Formula, Space group, experimental value, Method, Result
LuHfSbO6, P2/c, -, r²SCANh, mean atomic volume 11.7 Å³ per atom
CuZn3BS5, P1, -, HSEsol, net spin moment 0.00 Bohr magnetons per atom
MnSe, P-3m1, -, r2SCAN, net spin moment 0.00 Bohr magnetons per atom
Ca3LaFe4O12, Cm, -, r2SCAN, net spin moment 0.00 Bohr magnetons per atom
Co9H, P63mc, -, r2SCAN, crystal density 9.03 g/cm3; cohesive energy (E_coh) 4.44 eV per atom; Fermi-level density of states 0.69 per eV per atom
FeScF6, R-3, -, r2SCAN, ΔEf -3.43 eV per atom
cobalt phosphosulfide (CoPS), P21/c, "CoPS (pyrite-type derivative): density 5.08 g/cm³ (298 K, tetragonal, X-ray density)", r2SCAN, crystal density 5.13 g/cm3; signed distance to the hull of all other phases (positive above) 176 meV atom⁻¹; cohesive energy (E_coh) 4.12 eV per atom; Fermi-level density of states 0.07 per eV per atom
Mn6Ru2Cu, I4/mmm, -, PBE, crystal density 8.46 g/cm3; signed distance to the hull of all other phases (positive above) 90 meV atom⁻¹; cohesive energy (E_coh) 4.41 eV per atom; Fermi-level density of states 0.69 per eV per atom
Sn3Ge2As2Te5, Cm, -, rev-vdW-DF2, mean atomic volume 28.8 Å³ per atom
LaMn3Rh4O12, Im-3, -, PBE, ΔEf -1.40 eV per atom
Pd2Sn3Bi, R3m, -, r2SCAN, incompressibility 84 GPa
NbAs2, C2/m, density 7.41 g/cm³ (monoclinic), PBE, crystal density 7.31 g/cm3; signed distance to the hull of all other phases (positive above) -77 meV atom⁻¹; cohesive energy (E_coh) 4.85 eV per atom; Fermi-level density of states 0.10 per eV per atom